Computed values

When CoNi3Pt4 (I4/mmm) is calculated with PBEsol, the energy of mixing ΔE<sub>mix</sub> (reference states: CoPt and NiPt, both in space group P4/mmm) is 3.571 meV/atom.